DFT results

| crystal | space group | theory | result |
|---|---|---|---|
| SrCa$_2$GeO | P4/mmm | r2SCAN | volume 22 Å3/atom |
| Sc$_4$TiIn$_5$ | P4/mmm | r2SCAN | Ti–In nearest-neighbor distance 3.03 Å; Sc–In nearest-neighbor distance 3.14 Å |